antipolar Pbca-ZrO$_2$ with 12.5% Ce on the cation sublattice and sequential dopant filling of adjacent (010) cation planes (indexed in the polar cell), stress-free, Zr28Ce4O64 cell by DFT (r2SCAN) (remark: not checked against measurements) → energy relative to the polar Pca21 phase -2.4 meV per formula unit